Simulation summary

| formula | system | functional | ground-state QTAIM charge of C [e] | net Bader charge of the core-ionized carbon atom, core-hole charge included [e] | increase in the adsorbate's Bader electron population with the core hole (an overestimate of the charge transfer) | initial-state ΔBE(C 1s) range across like atoms (max − min) [eV] |
|---|---|---|---|---|---|---|
| α-cristobalite SiO2(101) with 4.9 single silanols per nm² | C atom (bonded to 2 H, C and Al; one of 3 alike) of intact adsorbed AlEt3, coverage 0.61 per nm² | r2SCAN on r2SCAN+rVV10 geometries | -0.58 | -1.27 | 0.06 | 0.44 |